compound, space group, system, method, average outward displacement of the defect's nearest neighbors [Å], maximum host-atom displacement [Å]
InGa4AlN6, R3, "neutral In-on-Ga antisite (site 1 of 2), 24-atom cell", hybrid DFT (HSE06), 0.151, 0.162